initially bare Ru(10-10), after adsorbing 1.1 F per nm², reaction 1/2 F2(g) → F(surface), 0.92 nm² cell
functional: r²SCAN+rVV10
remark: this method missed its lab check; r2SCAN+rVV10's magnetism here may be an artefact
ΔE_r averaged over coverage from 0 to this value: -3.56 eV

AlN(10-10) bearing one F on each top Al and one H on each top N, with 3.2 × 10¹⁴ N cm⁻² replaced by 3 F each, reaction N(surface) + 3 HF(g) → 3 F(surface) + NH3(g), 0.93 nm^2 surface supercell
functional: HSE06//r²SCAN+rVV10
remark: not checked against measurements; a rebuilt layer, which a real surface needn't reach
ΔE_r averaged over coverage from 0 to this value: -2.71 eV

rearranged bare β-Si3N4(0001) after hydrogen adsorption to a coverage of 12.0 nm⁻², reaction 1/2 H2(g) → H(surface), 1.50 nm^2 surface supercell
functional: HSE06//r²SCAN+rVV10
remark: not checked against measurements; a rebuilt layer, which a real surface needn't reach; its edge-sharing tetrahedra may be unusually reactive
ΔE_r averaged over coverage from 0 to this value: -1.28 eV
average reaction energy from 9.3 per nm² to this coverage: -1.33 eV

GaN(0001) after 3.8 HCl per nm² adsorb on a surface having three Ga–NH2 and one Ga–NH3 per four top-layer Ga atoms, reaction HCl(g) → HCl(surface, split or whole), 1.05 nm^2 surface supercell
functional: rev-vdW-DF2//r²SCAN+rVV10
remark: not checked against measurements; a rebuilt layer, which a real surface needn't reach; the polar slab has an unscreened field
ΔE_r averaged over coverage from 0 to this value: -1.41 eV
average reaction energy from 1.9 per nm² to this coverage: -1.36 eV

I/Si(111), coverage 7.8 I nm⁻², adsorbed on the clean 2×2 adatom/rest-atom reconstruction, reaction I(g) → I(surface), 1.53 nm^2 surface supercell
functional: HSE06//r²SCAN+rVV10
remark: r2SCAN+rVV10 missed its lab check on metals; a rebuilt layer, which a real surface needn't reach
ΔE_r averaged over coverage from 0 to this value: -2.49 eV

initially clean Ir(100) after adsorption of 27.2 O atoms per nm², reaction H2O(g) → O(surface) + H2(g), 1.18 nm^2 surface supercell
functional: RPBE//r²SCAN+rVV10
remark: r2SCAN+rVV10 missed its lab check; a rebuilt layer, which a real surface needn't reach
ΔE_r averaged over coverage from 0 to this value: 1.50 eV

initially clean Rh(111) after adsorption of 12.1 O atoms per nm², reaction O(g) → O(surface), 0.75 nm^2 surface supercell
functional: RPBE//r²SCAN+rVV10
remark: r2SCAN+rVV10 missed its lab check; a rebuilt layer, which a real surface needn't reach; r2SCAN+rVV10's magnetism here may be an artefact
ΔE_r averaged over coverage from 0 to this value: -4.01 eV

O/H-Ge(111) (one H atop every surface Ge, 2.4 O per nm²), reaction 1/2 O2(g) → O(surface), 1.25 nm^2 surface supercell
functional: RPBE//r²SCAN+rVV10
remark: r2SCAN+rVV10 missed its lab check on metals
ΔE_r averaged over coverage from 0 to this value: -2.31 eV
average reaction energy from 1.6 per nm² to this coverage: -2.35 eV

diamond(100)-(2×1), with one H on each dimer atom, after adsorbing 4.0 HF per nm², reaction HF(g) → HF(surface, split or whole), 1.01 nm² cell
functional: HSE06//r²SCAN+rVV10
remark: r2SCAN+rVV10 missed its lab check on metals; a rebuilt layer, which a real surface needn't reach
ΔE_r averaged over coverage from 0 to this value: 0.09 eV
average reaction energy from 3.0 per nm² to this coverage: -0.34 eV

initially clean Cu(100) after adsorption of 11.8 F atoms per nm², reaction F(g) → F(surface), 1.01 nm^2 surface supercell
functional: r²SCAN+rVV10
remark: this method missed its lab check; a rebuilt layer, which a real surface needn't reach
ΔE_r averaged over coverage from 0 to this value: -3.99 eV

InP(110) surface carrying 2.7 adsorbed nitrogen atoms per nm², with no adsorbates beforehand, reaction NH3(g) → N(surface) + 3/2 H2(g), 1.47 nm^2 surface supercell
functional: rev-vdW-DF2//r²SCAN+rVV10
remark: r2SCAN+rVV10 missed its lab check on metals; a rebuilt layer, which a real surface needn't reach
ΔE_r averaged over coverage from 0 to this value: 0.94 eV

(11-20) face of 4H-SiC, initially bare, after uptake of 22.4 O per square nanometre, reaction O(g) → O(surface), 1.07 nm^2 surface supercell
functional: HSE06//r²SCAN+rVV10
remark: r2SCAN+rVV10 missed its lab check on metals; a lower structure may exist; a rebuilt layer, which a real surface needn't reach
ΔE_r averaged over coverage from 0 to this value: -6.18 eV

NH2-functionalized reconstructed α-cristobalite SiO2(101) after adsorbing 4.9 HCl per square nanometre, reaction HCl(g) → HCl(surface, split or whole), 1.63 nm^2 surface supercell
functional: HSE06//r²SCAN+rVV10
remark: not checked against measurements; the surface is metastable, as it has a lower form
ΔE_r averaged over coverage from 0 to this value: -0.78 eV
average reaction energy from 3.7 per nm² to this coverage: -0.69 eV

S-covered CoSi2(111), Si-Co-Si trilayer terminated (12.8 S per nm², starting from the bare surface), reaction 1/2 S2(g) → S(surface), 1.10 nm^2 surface supercell
functional: r²SCAN+rVV10
remark: not checked against measurements; a rebuilt layer, which a real surface needn't reach
ΔE_r averaged over coverage from 0 to this value: -1.78 eV
average reaction energy from 8.2 per nm² to this coverage: -1.14 eV

rearranged, fluorinated (-111) surface of monoclinic HfO2 with fluorine on it, after adsorbing 4.6 molecules of HF per square nanometer, reaction HF(g) → HF(surface, split or whole), 1.31 nm^2 surface supercell
functional: HSE06//r²SCAN+rVV10
remark: not checked against measurements; a rebuilt layer, which a real surface needn't reach
ΔE_r averaged over coverage from 0 to this value: -1.12 eV
average reaction energy from 3.1 per nm² to this coverage: -0.96 eV

initially bare Ag(111), after adsorbing 13.9 N per nm², reaction NH3(g) → N(surface) + 3/2 H2(g), 0.86 nm² cell
functional: rev-vdW-DF2//r²SCAN+rVV10
remark: r2SCAN+rVV10 missed its lab check; a rebuilt layer, which a real surface needn't reach; the slab may be too thin
ΔE_r averaged over coverage from 0 to this value: 3.49 eV